Calculations on monoclinic Ta2W2O11 (C2, monoclinic) with r²SCAN yield an E(VB) − E(VB−1) of 0.10 eV.
With r²SCAN+rVV10 shifted to the HSE06 gap, we obtain for orthorhombic C8H4ClNO2 (Pna2_1, orthorhombic) a calculated absorption edge offset above Eg of 0.01 eV, a threshold energy for direct absorption of 10 per micrometer of 3.72 eV, an α_dir(589 nm) of 0.00 per μm and an ideal solar cell efficiency for a 0.5 μm thick absorber with direct absorption only of 9.6 %.
Calculations on orthorhombic Rh2VGe (Pmmn, orthorhombic) with r²SCAN yield a volume per atom of 13.7 A^3/atom.
With r²SCAN, we obtain for tetragonal Hf2WAl (P4/mmm, tetragonal) a volume per atom of 18.6 A^3/atom.